Calculated properties

M11-L run on Cu4TiTe4 (space group I-42m, No. 121), +1.5% [110] uniaxial strain finished: theoretical band gap = 1.2 eV
r2SCAN run on SrHgF4 (space group P4/mmm), on the lattice of CaHgF4 finished: median energy of the optical transitions = 13.09 eV
r2SCAN run on ZrNiSb (space group P63mc, No. 186) finished: energy of formation = -0.7 eV/atom
HSEsol+SOC run on La2PdZnAs2O2 (space group P-4m2, No. 115), -0.8% [100] uniaxial strain finished: theoretical band gap = 0.0 eV
LDA run on Ga2GeS (space group R-3m, No. 166) finished: density of states within about 0.2 eV of the Fermi level = 0.385 states/eV per atom, mean Fermi velocity = 9.505 10⁵ m/s
r2SCAN run on LaZrNi2Ge2 (space group P-3m1) finished: density of states within about 0.2 eV of the Fermi level = 0.526 states/eV per atom
r2SCAN run on A15 V3Pt (space group Pm-3n), +1.5% uniaxial strain along [110] finished: density = 10.50 g/cm³, mean distance to the nearest neighbour = 2.461 Å, shortest distance from V to its first shell of neighbours = 2.385 Å, longest distance from V to its first shell of neighbours = 2.966 Å, mean transverse strain = -0.465 %
HSE06 run on Cs2ZnMgI2Br4 (space group I4/mmm, No. 139) finished: mean electron mass = 0.29 m_e
HISS run on Ga3BP4 (space group R3m, No. 160) finished: volume = 18 Å³/atom
MS2 run on CoAuIn3 (space group P3m1, No. 156) finished: theoretical band gap = 0.0 eV
LDA run on Ge3Si2 (space group R-3m, No. 166) (remark: without LO-TO splitting) finished: top optical phonon = 487 cm-1
PBEsol run on Rb2AuBi (space group Cmcm, No. 63) finished: theoretical smallest direct gap = 0.877 eV
rVV10 run on TlCdFBr2 (space group P21/m, No. 11), (001) in-plane biaxial strain of -0.5% finished: lowest optical phonon at the zone centre (negative if imaginary) = 34.34 cm⁻¹
HSE06 run on Mg4Zn3Ga (space group P4/mmm, No. 123) finished: density of states within about 0.2 eV of the Fermi level = 0.275 states/eV per atom
sX-LDA run on SrMgTl2 (space group Fm-3m, No. 225) finished: volume = 28 Å³/atom
PBEsol run on Ir2Rh (space group Immm, No. 71) finished: bulk modulus = 360 GPa
SCAN run on Cs2Sn2Br3Cl2I (space group Amm2, No. 38) (remark: doubtful: it includes the strain energy of another functional's geometry) finished: energy of mixing from Cs2Sn2Cl5I and Cs2Sn2Br5I in the Amm2 structure = 3.704 meV/atom
PBEsol run on Mg2Pd3In (space group R-3m, No. 166) finished: elastic constant C33 = 206.1 GPa, elastic constant C44 = 39.69 GPa, Poisson's ratio (Hill average) = 0.324, longitudinal speed of sound in a polycrystal = 4.763 km/s, transverse speed of sound in a polycrystal = 2.431 km/s, elastic Debye temperature = 310.4 K
PBEsol run on Mg2HgZnTe4 (space group P3m1) finished: volume = 32 Å³/atom
LDA run on Rb2Pt (space group Fm-3m, No. 225) finished: lowest optical phonon at the zone centre (negative if imaginary) = 75.57 cm⁻¹
SevenNet-0 (machine-learned potential) run on In2Ga2As3Sb (space group P3m1, No. 156), under 2 GPa (remark: without LO-TO splitting) finished: top optical phonon = 225 cm-1
MGGAC run on Y2Ga2AlN5 (space group R-3m, No. 166), lattice fixed to that of Y2Sc2AlN5 finished: theoretical band gap = 1.7 eV
PBEsol run on Co2C (dicobalt carbide) (space group Pnnm, No. 58), (001) in-plane biaxial strain of -0.75% finished: lowest optical phonon at the zone centre (negative if imaginary) = 152.5 cm⁻¹
PET-OMat-S (machine-learned potential) run on InAlS2 (space group Pnma, No. 62) finished: lowest optical phonon at the zone centre (negative if imaginary) = 25.27 cm⁻¹
HSE06 run on Sn4Se7S (space group R3m, No. 160) finished: density = 5.495 g/cm³, mean distance to the nearest neighbour = 2.667 Å, lattice constant a = 7.650 Å, lattice constant c = 18.95 Å, mean distance from S to its 3 nearest neighbours = 2.595 Å, mean distance from Se to its 3 nearest neighbours = 2.706 Å
MACE-MPA-0+D3(BJ) (machine-learned potential) run on Li2GaBS4 (space group I-4) finished: lowest optical phonon at the zone centre (negative if imaginary) = 117.2 cm⁻¹
HSE12 run on Bi2Ti4O11 (space group C2/m), +1% uniaxial strain along [010] finished: theoretical smallest direct gap = 4.440 eV
PBEsol run on Ti3WAu2 (space group P4/mmm, No. 123) finished: volume = 16 Å³/atom
LDA run on HfW2S2Se4 (space group P3m1, No. 156) (remark: doubtful: it includes the strain energy of another functional's geometry) finished: energy of formation = -0.7 eV/atom
LDA run on MgTiNi4 (space group F-43m, No. 216) finished: energy of formation = -0.4 eV/atom
r2SCANh run on Ga5P4Sb (space group Imm2, No. 44) finished: theoretical smallest direct gap = 1.566 eV
HSE06 run on MgO (magnesia) (space group P42/mnm, No. 136), uniaxial strain ∥ [110]: -1.5%, transverse dimensions constant finished: theoretical smallest direct gap = 5.101 eV; vs observed: unstrained MgO (Fm-3m): band gap = 7.7 eV (approximate)